formula  system  method  remark  ground-state Bader charge of Mo [e]  Mo Bader charge (core-hole state, incl. hole charge) [e]
bare Mo(110)  surface Mo atom (bonded to H and 10 Mo; level with the adsorbate-free surface's top heavy atom; one of 3 alike) beside the adsorbed product of the step NH2* → NH* + H* (earlier: NH2 is adsorbed alone), coverage 0.89 per nm²  r2SCAN on r2SCAN+rVV10 geometries  the product may have lower forms  0.08  -0.35